Calculated properties

r²SCAN+rVV10 gives lone Ta atom on a substrate-free pristine InSe single layer (at its adsorption site) (remark: the atom pulls one of the sheet's from its place) a Bader charge of Ta of 1.19 e, a Hirshfeld moment of Ta of 0.56 μB, a net spin moment of 1 μB, a shortest Ta-Se distance of 2.28 Å and a shortest Ta-In distance of 2.78 Å.
r2SCAN meta-GGA gives a Ta atom (bonded to 5 C at 2.05 to 2.31 Å; in the electrode's outer plane) in a stack of monoclinic HfO2(001) between TaC(001) electrodes (remark: one small model of the interface) a Bader charge of Ta (ground state) of 1.92 e.
r²SCAN on r²SCAN+rVV10 geometries predicts that a surface Ta atom (bonded to 3 N, and to N and F of the adsorbate; 0.3 Å above the adsorbate-free surface's top heavy atom) beside reacted NF3 (split into N (on Ta) and 3 × F (on Ta)) on bare cubic TaN(100), distorted (coverage 0.65 per nm²) (remark: the thin slab distorts; the surface is metastable, as it has a lower form; other products may be lower) has a Bader charge of Ta (ground state) of 2.49 e and a Bader charge of Ta (with the core hole, counting its charge) of 2.13 e.
r²SCAN+rVV10 gives Ta single atom + V_Se(top) in free-standing GaSe monolayer (adsorbed from above) (remark: the atom pulls one of the sheet's from its place) a Bader charge of Ta of 0.87 e, a Hirshfeld moment of Ta of 0.90 μB, a net spin moment of 1 μB, a shortest Ta-Ga distance of 2.53 Å and a shortest Ta-Se distance of 2.70 Å.
r2SCAN meta-GGA gives Ta on Al's site at the antiphase boundary on (110) in RuAl (ruthenium aluminide) (space group Pm-3m, #221) (R = 1/2[1-11], after in-plane sliding away from the ideal structure) a Bader charge of Ta (on the site nearest the fault plane) of 1.26 e, a distance from Ta to its nearest atom (on the site nearest the fault plane) of 2.564 Å, a distance from Ta to its nearest atom (far from the fault) of 2.622 Å and a relaxation volume (far from the fault) of 5.2 Å³.
r2SCAN meta-GGA gives a Ta atom (bonded to 6 N at 2.13 to 2.47 Å; 2.1 Å into the electrode from the electrode's outer plane) in a stack of monoclinic HfO2(001) sandwiched between TaN(001) electrodes (remark: one small model of the interface; the stack has a lower, rebuilt form) a Bader charge of Ta (ground state) of 1.75 e.
r²SCAN+rVV10 gives one Ta atom on free-standing monolayer 1H-WSe2 with two neighbouring Se vacancies in the upper face (where it lands from above) a Bader charge of Ta of 0.83 e, a Hirshfeld moment of Ta of 0.14 μB, a net spin moment of 1 μB, a shortest Ta-W distance of 2.51 Å and a shortest Ta-Se distance of 2.73 Å.
rev-vdW-DF2 gives single Ta atom on S-deficient freestanding monolayer 1H-TaS2, one S atom removed from the top surface (adsorbed state for incidence from below) a Bader charge of Ta of 1.19 e, a Hirshfeld moment of Ta of 0.00 μB, a net spin moment of 0 μB, a shortest Ta-S distance of 2.27 Å and a shortest Ta-Ta distance of 2.87 Å.
r2SCAN meta-GGA gives Ta on W's site in W2N (space group I41/amd) a Bader charge of Ta of 1.36 e, a magnetic moment of Ta of 0.0 μB, a relaxation volume of 1.7 Å³ and a shortest Ta-N distance of 2.14 Å.
r2SCAN meta-GGA gives Ta diffusion via vacancies in HfN (hafnium nitride) (space group Fm-3m, #225) (substitutional on the Hf site, paired with V_Hf) a Bader charge of Ta (at the transition state) of 1.76 e, a magnetic moment of Ta (at the transition state) of 0.24 μB, a relaxation volume (at the transition state) of 3.4 Å³ and a shortest Ta-N distance (at the transition state) of 1.96 Å.
rev-vdW-DF2 predicts that one Ta atom on free-standing monolayer 1H-NbS2 with one S vacancy in the upper face (where it lands from above) has a Bader charge of Ta of 0.77 e, a Hirshfeld moment of Ta of 0.00 μB, a net spin moment of 0 μB, a shortest Ta-S distance of 2.36 Å and a shortest Ta-Nb distance of 2.67 Å.
r²SCAN+rVV10 predicts that one Ta atom on a freestanding ML h-BN membrane with a single B-site vacancy (V_B) (at its adsorption site) has a Bader charge of Ta of 1.60 e, a Hirshfeld moment of Ta of 1.71 μB, a net spin moment of 2 μB and a shortest Ta-N distance of 1.94 Å.